compound	space group	functional	remark	formation energy referenced to the Pca21 phases of HfO2 and ZrO2 [meV/atom]
ordered Hf0.25Zr0.75O2	No. 1	HSE06	doubtful: it includes the strain energy of another functional's geometry	0.357